First-principles data

HfInMn₄ [F4̄3m]; DFT (r2SCAN); second-order elastic constant C11 133 GPa; second-order elastic constant C12 27.7 GPa; second-order elastic constant C44 76.7 GPa
CaPd6Si4 [P-6m2]; DFT (r2SCAN); second-order elastic constant C11 230 GPa; second-order elastic constant C12 122 GPa; second-order elastic constant C13 137 GPa; second-order elastic constant C33 200 GPa; second-order elastic constant C44 65.1 GPa
Pt₃Se₈V₂ [Pbam]; DFT (r2SCAN); second-order elastic constant C11 43.9 GPa; second-order elastic constant C12 19.0 GPa; second-order elastic constant C13 14.1 GPa; second-order elastic constant C22 61.0 GPa; second-order elastic constant C23 17.4 GPa; second-order elastic constant C33 125 GPa
strontium magnesium tetrafluoride (SrMgF₄) [P2₁/c]; DFT (r2SCAN) (remark: elastically unstable); second-order elastic constant C46 -10.8 GPa
BGd₃O₃S₃ [P1̄]; DFT (r2SCAN); second-order elastic constant C11 160 GPa; second-order elastic constant C12 61.6 GPa; second-order elastic constant C13 72.7 GPa; second-order elastic constant C22 170 GPa; second-order elastic constant C23 69.4 GPa; second-order elastic constant C33 160 GPa
BiHO₁₂P₄ [P1̄]; DFT (r2SCAN); second-order elastic constant C24 -9.0 GPa; second-order elastic constant C25 0.2 GPa; second-order elastic constant C26 -7.8 GPa; second-order elastic constant C34 -16.5 GPa; second-order elastic constant C35 -0.5 GPa; second-order elastic constant C36 -7.8 GPa
CsAlF4 [P-62m]; DFT (r2SCAN); second-order elastic constant C11 58.1 GPa; second-order elastic constant C12 19.4 GPa; second-order elastic constant C13 20.4 GPa; second-order elastic constant C33 143 GPa; second-order elastic constant C44 21.8 GPa
cupric hydrogen phosphate (CuHPO₄) [R3̄]; DFT (r2SCAN); second-order elastic constant C11 101 GPa; second-order elastic constant C12 31.2 GPa; second-order elastic constant C13 25.3 GPa; second-order elastic constant C33 54.0 GPa; second-order elastic constant C44 32.2 GPa; second-order elastic constant C14 5.5 GPa
Sc4Mg5In [C2/m]; DFT (r2SCAN); second-order elastic constant C11 92.2 GPa; second-order elastic constant C12 39.3 GPa; second-order elastic constant C13 33.5 GPa; second-order elastic constant C22 121 GPa; second-order elastic constant C23 0.4 GPa; second-order elastic constant C33 116 GPa
zirconyl sulphate (ZrO(SO₄)) [C2/c]; DFT (r2SCAN); second-order elastic constant C44 52.5 GPa; second-order elastic constant C55 39.5 GPa; second-order elastic constant C66 48.7 GPa; second-order elastic constant C15 -29.9 GPa; second-order elastic constant C25 -40.2 GPa; second-order elastic constant C35 -23.5 GPa
C₁₂H₁₈Cl₂N₂O₂ [P1̄]; r²SCAN+rVV10; second-order elastic constant C44 5.1 GPa; second-order elastic constant C55 4.0 GPa; second-order elastic constant C66 10.1 GPa; second-order elastic constant C14 -0.6 GPa; second-order elastic constant C15 0.5 GPa; second-order elastic constant C16 2.0 GPa
InAsO4 [Cmcm]; DFT (r2SCAN); second-order elastic constant C11 233 GPa; second-order elastic constant C12 63.9 GPa; second-order elastic constant C13 69.9 GPa; second-order elastic constant C22 85.7 GPa; second-order elastic constant C23 50.3 GPa; second-order elastic constant C33 141 GPa
NdRuSi₃ [I4mm]; DFT (r2SCAN); second-order elastic constant C11 202 GPa; second-order elastic constant C12 77.1 GPa; second-order elastic constant C13 87.8 GPa; second-order elastic constant C33 223 GPa; second-order elastic constant C44 68.2 GPa; second-order elastic constant C66 66.7 GPa
C12H14Cl4N2O2U [P-1]; r²SCAN+rVV10; second-order elastic constant C11 32.0 GPa; second-order elastic constant C12 14.1 GPa; second-order elastic constant C13 15.7 GPa; second-order elastic constant C22 23.6 GPa; second-order elastic constant C23 15.6 GPa; second-order elastic constant C33 24.6 GPa
GePt₃Sc₄ [R3̄m]; DFT (r2SCAN); second-order elastic constant C11 185 GPa; second-order elastic constant C12 116 GPa; second-order elastic constant C13 97.4 GPa; second-order elastic constant C33 203 GPa; second-order elastic constant C44 35.6 GPa; second-order elastic constant C14 -14.3 GPa
CuGe₂P₃ [Cc]; DFT (r2SCAN); second-order elastic constant C11 185 GPa; second-order elastic constant C12 49.8 GPa; second-order elastic constant C13 39.5 GPa; second-order elastic constant C22 182 GPa; second-order elastic constant C23 39.9 GPa; second-order elastic constant C33 187 GPa